| compound | space group | method | result |
|---|---|---|---|
| dmitryivanovite (Al₂CaO₄) | - | r2SCAN meta-GGA | magnetization M 0.0 μB/atom |
| TaSnMgS₆(0001) slab | P312 | r2SCAN meta-GGA | E_vac − E_F 6.8 eV |